First-principles data

compound, space group, case, functional, result
TlCu4Se3, P4/mmm, "(001) surface, ending in half a plane of Tl over Se", r2SCAN meta-GGA, work function 3.6 eV
LaNb7O12, P21/c, "interstitial H, in the growth that favours it most", r²SCAN with HSE06 band edges, formation energy with Fermi level in mid gap 0.09 eV
monoclinic La2CuSbS6(001), P21/c, "top layer a half-occupied layer of S, then La2S2", r2SCAN meta-GGA, work function 4.2 eV
tetragonal LaOs2Si2(001), I4/mmm, "top layer a half-occupied layer of La, then Si", r2SCAN meta-GGA, outer atoms move out from slab middle (La) -0.36 Å